First-principles data

At the r²SCAN level, the (111) face of AsCuGeZr (space group P4/nmm, tetragonal) shows a work function Φ of 4.33 eV.
At the r2SCAN+rVV10 with HSE06 band edges level, LiH (100) with an InSb (100) overlayer shows a VBM of InSb relative to LiH of 2.16 eV and a CBM of InSb relative to LiH of -1.71 eV.
According to r2SCAN with HSE06 band edges, Al/CdSe (0001) (remark: this method failed a lab check: a barrier's change between two contacts on one III–V crystal; this method failed a lab check: a barrier's change between two nitrides or other such compounds on Si or Ge) has an n-type Schottky barrier of -0.377 eV and a p-type Schottky barrier of 1.79 eV. Experiment gives Al on CdSe a Schottky barrier for electrons of 0.36 eV (n-type).
At the r²SCAN level, LuW on amorphous ZrO2 (remark: a learned potential made the glass; this method failed a lab check: effective work function on HfO₂) shows a Φ_m,eff of 3.54 eV.